Calculated properties

Formula & Symmetry & Case & Method & Remark & Result \\
\hline
Ba3ZnTiWO9 & P3m1 & gap: own, wavelength: 589, thickness: 500 & r2SCAN with independent particles and r2SCANh's gap, where absorption reaches 1 per μm & by direct transitions alone, 0.27 eV above the indirect gap & photon energy at which absorption reaches 1 per μm 4.40 eV \\
AuPS4 & P-1 & - & r2SCAN with independent particles and HSE06's gap, where absorption reaches 1 per μm & by direct transitions alone, 0.50 eV above the indirect gap & photon energy at which absorption reaches 1 per μm 2.29 eV \\
Ba2Cu7(AsO4)6 & P-1 & - & r2SCAN+U with independent particles and r2SCAN+U's gap, where absorption reaches 1 per μm & by direct transitions alone, 0.17 eV above the indirect gap & photon energy at which absorption reaches 1 per μm 2.25 eV \\
K3Lu(PO4)2 & P-3 & gap: HSE06, wavelength: 589, thickness: 500 & r2SCAN with independent particles and HSE06's gap, where absorption reaches 1 per μm & 0.98 eV above the gap & photon energy at which absorption reaches 1 per μm 7.91 eV \\
potassium zinc selenide K2Zn3Se4 & Ibam & - & r2SCAN with independent particles and HSE06's gap, where absorption reaches 1 per μm & by direct transitions alone, 0.11 eV above the indirect gap & photon energy at which absorption reaches 1 per μm 3.04 eV \\
CsSbS2 & P21/c & - & r2SCAN with independent particles and HSE06's gap, where absorption reaches 1 per μm & by direct transitions alone, 0.17 eV above the indirect gap & photon energy at which absorption reaches 1 per μm 2.84 eV \\
chalcopyrite CuGaTe2 & - & - & r2SCAN+rVV10 with independent particles and HSE06's gap, where absorption reaches 1 per μm & - & photon energy at which absorption reaches 1 per μm 1.46 eV \\
aluminum vanadium oxide Al2V4O9 & P-3c1 & - & r2SCAN with independent particles and HSE06's gap, where absorption reaches 1 per μm & by direct transitions alone, 0.05 eV above the indirect gap & photon energy at which absorption reaches 1 per μm 2.23 eV \\
Zn5Se4S & R3m & - & r2SCAN with independent particles and HSE06's gap, where absorption reaches 1 per μm & - & photon energy at which absorption reaches 1 per μm 2.43 eV \\
Rb2AgRhBr6 & P-3m1 & - & r2SCAN+rVV10 with independent particles and HSE06's gap, where absorption reaches 1 per μm & by direct transitions alone, 0.19 eV above the indirect gap & photon energy at which absorption reaches 1 per μm 2.38 eV \\
NaSbTe2 & R-3m & - & r2SCAN with independent particles and HSE06's gap, where absorption reaches 1 per μm & by direct transitions alone, 0.33 eV above the indirect gap & photon energy at which absorption reaches 1 per μm 1.53 eV \\
Li2GeTe3 & Cmc2_1 & gap: own, wavelength: 589, thickness: 500 & r2SCAN with independent particles and HSEsol's gap, where absorption reaches 1 per μm & by direct transitions alone, 0.53 eV above the indirect gap & photon energy at which absorption reaches 1 per μm 1.98 eV \\
inverse perovskite Sr3SbN & - & gap: G0W0, wavelength: 193, thickness: 500 & r2SCAN with independent particles and G0W0's gap, where absorption reaches 1 per μm & - & photon energy at which absorption reaches 1 per μm 1.22 eV \\
magnesium zinc selenide Mg3ZnSe4 & P-43m & - & an independent-particle absorption spectrum (r2SCAN+rVV10, shifted to HSE06's gap) & - & photon energy at which absorption reaches 1 per μm 3.27 eV; long-wave birefringence by independent particles 0.000; spread of the onset of absorption between polarisations 0.00 eV; long-wave refractive index by independent particles 2.17; electronic permittivity by independent particles 4.73; calculated height of the onset of absorption above the band gap 0.02 eV \\
indium vanadium oxide In3VO6 & Ia-3 & gap: own, wavelength: 589, thickness: 30 & r2SCAN+U with independent particles and r2SCAN+U's gap, where absorption reaches 1 per μm & 1.50 eV above the gap & photon energy at which absorption reaches 1 per μm 2.70 eV \\
magnesium zinc telluride MgZnTe2 & P-4m2 & - & r2SCAN+rVV10 with independent particles and HSE06's gap, where absorption reaches 1 per μm & - & photon energy at which absorption reaches 1 per μm 2.59 eV \\
bismuth tungsten oxide Bi2WO6 & Aea2 & - & r2SCAN with independent particles and HSE06's gap, where absorption reaches 1 per μm & 0.44 eV above the gap & photon energy at which absorption reaches 1 per μm 3.99 eV \\
B-Ta2O5 & C2/c & - & r2SCAN with independent particles and HSE06's gap, where absorption reaches 1 per μm & by direct transitions alone, 0.27 eV above the indirect gap & photon energy at which absorption reaches 1 per μm 5.00 eV \\
orthorhombic Ca2Si & Pnma & gap: HSE06, wavelength: 589, thickness: 500 & r2SCAN with independent particles and HSE06's gap, where absorption reaches 1 per μm & 0.40 eV above the gap & photon energy at which absorption reaches 1 per μm 1.11 eV \\
BaGa2GeS6 & P1 & - & r2SCAN with independent particles and HSE06's gap, where absorption reaches 1 per μm & - & photon energy at which absorption reaches 1 per μm 3.69 eV \\
magnesium iron chromium oxide MgFeCr4O8 & F-43m & - & r2SCAN+U with independent particles and r2SCAN+U's gap, where absorption reaches 1 per μm & - & photon energy at which absorption reaches 1 per μm 2.17 eV \\
chalcopyrite AgAlTe2 & - & - & r2SCAN with independent particles and HSE06's gap, where absorption reaches 1 per μm & - & photon energy at which absorption reaches 1 per μm 2.27 eV \\
AsSe2 & C2 & - & r2SCAN with independent particles and HSE06's gap, where absorption reaches 1 per μm & by direct transitions alone, 0.14 eV above the indirect gap & photon energy at which absorption reaches 1 per μm 1.89 eV \\
Cd2Zn2TeSe3 & C2 & - & r2SCAN with independent particles and HSE06's gap, where absorption reaches 1 per μm & - & photon energy at which absorption reaches 1 per μm 1.85 eV \\
ZnGa2GeN4 & I-42m & - & r2SCAN with independent particles and HSE06's gap, where absorption reaches 1 per μm & - & photon energy at which absorption reaches 1 per μm 3.22 eV \\
half-Heusler NbRuSb & F-43m & gap: G0W0, wavelength: 589, thickness: 50 & r2SCAN with independent particles and G0W0's gap, where absorption reaches 1 per μm & by direct transitions alone, 1.19 eV above the indirect gap & photon energy at which absorption reaches 1 per μm 1.77 eV \\
Rb2SbF5 & Cmcm & gap: HSE06, wavelength: 589, thickness: 500 & r2SCAN with independent particles and HSE06's gap, where absorption reaches 1 per μm & by direct transitions alone, 0.07 eV above the indirect gap & photon energy at which absorption reaches 1 per μm 6.11 eV \\
Cd2GeTe4 & I-4 & - & r2SCAN with independent particles and HSE06's gap, where absorption reaches 1 per μm & - & photon energy at which absorption reaches 1 per μm 1.45 eV \\
neodymium copper gallium oxide NdCu3Ga4O12 & Im-3 & - & r2SCAN+U with independent particles and r2SCAN+U's gap, where absorption reaches 1 per μm & by direct transitions alone, 0.04 eV above the indirect gap & photon energy at which absorption reaches 1 per μm 1.74 eV \\
Ga2Te3 & Cc & - & r2SCAN with independent particles and HSE06's gap, where absorption reaches 1 per μm & by direct transitions alone, 0.41 eV above the indirect gap & photon energy at which absorption reaches 1 per μm 1.77 eV \\
alpha-MnMoO4 & - & gap: own, wavelength: 589, thickness: 30 & r2SCAN+U with independent particles and r2SCAN+U's gap, where absorption reaches 1 per μm & - & photon energy at which absorption reaches 1 per μm 2.80 eV \\
ScGaO3 & C2/m & gap: HSE06, wavelength: 589, thickness: 500 & r2SCAN with independent particles and HSE06's gap, where absorption reaches 1 per μm & - & photon energy at which absorption reaches 1 per μm 5.40 eV \\